DFT results

[r²SCAN ΔSCF on r²SCAN+rVV10 geometries] clean (001)-oriented monoclinic HfO2 surface, surface Hf atom (bonded to 4 O, and to O of the adsorbate; 0.8 Å below the adsorbate-free surface's top heavy atom) beside intact adsorbed acetic acid, surface coverage 0.95 nm⁻² (remark: its lab check passed, but had no case like this; the surface is metastable, as it has a lower form; its calibration, in a metal, may not carry over; at best metastable, as a reacted form is lower; a bond of the surface opens; less sure for a transition metal in a compound): Hf 4f7/2 BE (vs. E_vac of the adsorbate-free surface, one-point calibration to experiment) = 21.94 eV